DFT results

ScHfPt$_{6}$ (Fm$\bar{3}$m); r2SCAN; K$_{0}$: 236 GPa
Cu$_{6}$W$_{4}$O$_{15}$ (C2/m); HSE06; calculated min. direct gap: 1.32 eV; calculated band gap with SOC: 1.17 eV; mass per unit volume: 6.68 g/cm3; formation energy with respect to competing phases: 15 meV atom⁻¹
Zn$_{3}$BN$_{3}$ (P31c); r2SCAN; mass per unit volume: 4.72 g/cm3; formation energy with respect to competing phases: 79 meV atom⁻¹; cohesive energy of the solid: 3.90 eV per atom
MnPdPt (Pmmm); r2SCAN; largest site-resolved magnetic moment: 4.07 Bohr magnetons; saturation magnetisation μ_0M_s: 0.30 T; magnitude of the spin polarization at the Fermi level: 3 %; energy advantage of parallel spin alignment over the best alternative arrangement: -135.5 meV per magnetic atom
NiZrWN$_{4}$ (Imma); r2SCAN; volume: 12 Å^3/atom
Mn3CuGa2 (P-3m1); r2SCAN (remark: the magnetic order is undecided); largest site-resolved magnetic moment: 3.68 Bohr magnetons; saturation magnetisation μ_0M_s: 0.48 T; magnitude of the spin polarization at the Fermi level: 17 %; energy advantage of parallel spin alignment over the best alternative arrangement: -7 meV per magnetic atom
SrCdAlF$_{7}$ (Pnma); r2SCAN; net magnetic moment μ: 0.0 Bohr magnetons per atom
(010)-oriented beta-Li$_{3}$PO$_{4}$ surface; r2SCAN; surface energy: 0.6 J/m²
Ag5Fe3F14 (R-3m); r2SCAN; magnetization allowing for noncollinear spins: 0.00 T; net magnetic moment per magnetic atom with unconstrained spin directions: 0.00 Bohr magnetons
Mg$_{2}$PdF$_{6}$ (P$\bar{3}$1m); r2SCAN; ΔH$_{f}$: -3.0 eV per atom
Ru$_{2}$AgP$_{3}$ (P4$_{2}$/mmc); r2SCAN+rVV10; net magnetic moment μ: 0.0 Bohr magnetons per atom
MnSnS$_{2}$ (Pmn2$_{1}$); r2SCAN+rVV10; mass per unit volume: 4.27 g/cm3; formation energy with respect to competing phases: 19 meV atom⁻¹; cohesive energy of the solid: 4.06 eV per atom
Li$_{3}$NbTe$_{4}$ (P$\bar{4}$3m); r2SCAN+rVV10; ΔH$_{f}$: -0.8 eV per atom
Ti$_{2}$Fe$_{2}$Ir$_{2}$GaGe (P$\bar{4}$m2); r2SCAN; modulus of rigidity: 72 GPa; E-modulus: 192 GPa
TiSeF$_{8}$ (I$\bar{4}$); r2SCAN+rVV10; net magnetic moment μ: 0.0 Bohr magnetons per atom
Cr$_{2}$Si (P4$_{2}$/mmc); r2SCAN; largest site-resolved magnetic moment: 1.44 Bohr magnetons; saturation magnetisation μ_0M_s: 0.00 T; magnitude of the spin polarization at the Fermi level: 0.00 %; energy advantage of parallel spin alignment over the best alternative arrangement: -22 meV per magnetic atom
(11$\bar{2}$0)-oriented VCrAl surface (P$\bar{3}$m1); r2SCAN; surface energy: 2.2 J/m²
Cr$_{2}$CoGa (P4$_{2}$/mmc); r2SCAN; net magnetic moment μ: 0.3 Bohr magnetons per atom
Ba2LuO3(O2) (Cm); r2SCAN (remark: the magnetic order is undecided); net magnetic moment μ: 0.1 Bohr magnetons per atom
NiTiMoO$_{6}$ (Pbcn); r2SCAN; mass per unit volume: 5.28 g/cm3; formation energy with respect to competing phases: 6 meV atom⁻¹; cohesive energy of the solid: 5.89 eV per atom
ScMo$_{2}$N$_{3}$ (P3$_{1}$); r2SCAN; mass per unit volume: 7.40 g/cm3; formation energy with respect to competing phases: 11 meV atom⁻¹; cohesive energy of the solid: 6.02 eV per atom
HfFeCu$_{2}$ (P$\bar{1}$); r2SCAN; ΔH$_{f}$: -0.1 eV per atom
Mo$_{5}$NiP$_{2}$ (C2); r2SCAN+rVV10; mass per unit volume: 8.94 g/cm3; formation energy with respect to competing phases: 94 meV atom⁻¹; cohesive energy of the solid: 5.57 eV per atom; electronic density of states at the Fermi level N(E$_{F}$): 0.73 per eV per atom
FeO (Immm), start: HSE06; spin-polarised G0W0@HSE06 (with r2SCAN+U's spin-orbit coupling added); E$_{g}$ (HSE06+G0W0+SOC): 2.07 eV; energy separation between spin-up and spin-down conduction band minima from one-shot GW on HSE06 with spin-orbit interaction: 0.00 eV; onset of unoccupied d states measured from E$_{C}$ (G0W0+SOC, HSE06 starting point): 1.10 eV